Calculated properties

Calculations on Bi replacing Pb in PbO in I4/m (1 in 12) with rVV10 yield a substitution energy of 0.6 eV.
Calculations on Hf replacing Nb in NbW₂Ge₂Si₄ in Fmm2 (1 in 4) with DFT-HSE06 (remark: doubtful) yield a substitution energy of 0.5 eV.
With DFT-HSE06, we obtain for Sb replacing Hg (site 2 of 2) in CuHgSeBr in Pmma (1 in 8) (remark: doubtful: it includes the strain energy of another functional's geometry) a substitution energy of 2.1 eV.
With DFT-PBEsol, we obtain for In replacing Pb (site 1 of 8) in ordered PbS₀.₃₇₅Se₀.₃₇₅Te₀.₂₅ in Pm (1 in 16) a substitution energy of 0.6 eV.